Calculations on Li substituting for Zn (Li_Zn) in orthorhombic zinc germanium dinitride (equilibrated with the crystal's decomposition phases) with r²SCAN with HSE06 band edges (remark: further charges may be stable) yield a formation energy with Fermi level in mid gap of 1.03 eV.
Calculations on F substituting for O (F_O) in anatase titanium(IV) oxide with DD-RSH-CAM yield a transition level below conduction band (+1/0) of 0.00 eV.
With RPA+ on HSE06's orbitals, we obtain for Si-vacancy-assisted migration of Si-site Te in carborundum (SiC) (4H, charge state +1, unpaired electrons: 1) (remark: The program warned of lost_moment; this method missed its lab check) a migration barrier (within the (0 0 1) plane) of 6.25 eV.
With r²SCAN with HSE06 band edges, we obtain for Br on O's site in Ba(OH)Br (space group Pnma) a transition level above valence band (+1/-1) of 4.06 eV and a transition level below conduction band (+1/-1) of 1.69 eV.
With DFT-r2SCAN, we obtain for the (010) face of orthorhombic Au₃Tm (space group No. 59) (TmAu termination above 2 Au) a work function of 3.10 eV.
With DFT-r2SCAN, we obtain for the (001) face of orthorhombic InCo₂Tb (space group No. 51) (In termination above Tb) a work function of 3.99 eV.
Calculations on the (10-10) surface of BaNb4O11 (space group P6322) (ending in half a plane of Nb2O2 over 2 O and 2 O) with DFT-r2SCAN yield a filled surface states above valence top of 0.26 eV and a tensile surface stress averaged over directions of -0.4 N/m.
Calculations on F on Te's site in KNaTe (space group Pnma) with DFT-HSE06 yield a transition level above valence band (+1/0) of 2.19 eV and a transition level below conduction band (+1/0) of 0.71 eV.
Calculations on Mg substituting for Ca (Mg_Ca) in orthorhombic CaP₄O₁₁ (space group No. 64) (at the allowed chemical potentials that minimize its formation energy) with r²SCAN with HSE06 band edges yield a formation energy with Fermi level at valence band top (charge 0) of 0.29 eV.
Calculations on a Mg vacancy (V_Mg) in orthorhombic magnesium germanium nitride (at the allowed chemical potentials that minimize its formation energy) with r²SCAN with HSE06 band edges yield a formation energy with Fermi level in mid gap of 5.37 eV.
With r²SCAN+rVV10 with HSE06 band edges, we obtain for F substituting for S (F_S) in rhombohedral CuSbS₃ (space group No. 148) (at the allowed chemical potentials that minimize its formation energy) (remark: further charges may be stable) a formation energy with Fermi level at valence band top (charge +1) of 0.28 eV.
With HSE06 on a learned potential's paths, we obtain for Ba migration by the vacancy mechanism in Ba2Sn (space group Fm-3m) (charge: 2, path: the easiest) a migration barrier of 0.51 eV.
Calculations on the (110) face of orthorhombic Nb₃GaO₉ (space group No. 26) (2 O termination above Ga and O, from the bulk band edges) with DFT-HSE06 yield an electron affinity of 4.43 eV.
With r²SCAN with HSE06 band edges, we obtain for an O vacancy (V_O) in monoclinic indium orthoniobate (InNbO₄) (space group No. 13) (4g site at (0.24, 0.12, 0.6)) (remark: further charges may be stable) an emission width at 300 K (hole capture at charge 0) of 0.63 eV.
With r²SCAN with HSE06 band edges, we obtain for interstitial Hg (Hgᵢ) in triclinic Hg₂P₂O₇·2H₂O (space group No. 2) (equilibrated with the crystal's decomposition phases) (remark: further charges may be stable) a formation energy with Fermi level at valence band top (charge +2) of -2.19 eV, a formation energy with Fermi level at valence band top (charge +1) of 0.23 eV and a formation energy with Fermi level at valence band top (charge 0) of 1.73 eV.
With r²SCAN+rVV10, we obtain for monoclinic NbHfS₄ (space group No. 12) an exfoliation energy of 21.5 meV/Å², an exfoliation energy of 76 meV/atom, a layer states at Fermi level of 0.39 per eV per atom, a layer work function of 5.49 eV and a layer thickness between outermost nuclei of 2.99 Å.